First-principles data

At the r2SCAN+rVV10 level, a freestanding anatase (I41/amd) TiO$_{2}$ (100) slab with 3 cation layers (uncovered surfaces) (remark: not checked against measurements; it may have no barrier to the lower form; these methods wrongly put other TiO2 phases below rutile; only metastable) shows a total energy minus that of the bulk rutile (P42/mnm) phase of 774.4 meV per cation.